Calculated properties

Q: What does DFT (PBEsol) give for CoPd2 [No. 71]?
A: The average phonon-limited current spin polarization is 90 %, the maximum spin polarization of the phonon-limited current over all directions is 91 %, the magnitude of the mean spin polarization P of the phonon-limited conductivity is 90 % and the minimum eigenvalue of the electron-phonon resistivity tensor ρe-ph at room temperature is 2.28 μΩ cm.